At the r2SCAN meta-GGA level, sigma-5 (210)[001] symmetric tilt grain boundary in fcc Cu with Pd impurity (most stable site, solute coverage of 1 atom per 0.86 nm²) shows a r_min(Pd–Cu) measured from the solute of 2.65 Å, a Bader charge of solute Pd of -0.35 e and a Voronoi atomic volume of segregated Pd of 13.9 Å^3.